When rhombohedral Sr2FeAgO6 (No. 148) is calculated with PBEsol, the electronic density of states near the Fermi level (within about 0.2 eV) is 0.385 states/eV per atom, the spin polarization around the Fermi energy is -11.84 % and the highest spin magnetic moment among all atomic sites is 2.378 μ_B.

When Pt3SSe2Te3 (P3m1) is calculated with rVV10, the cell volume per atom is 23.6 Å3/atom.